We ran r2SCAN on B$_{12}$AsP (No. 160) and found that its crystal density is 3.113 g/cc, its average nearest-neighbor distance is 1.775 Å, its unit-cell parameter a is 6.057 Å, its cell parameter along the c axis is 11.87 Å, its average distance between P and its 3 nearest neighbours is 1.929 Å and its average distance between As and its 3 nearest neighbours is 1.980 Å.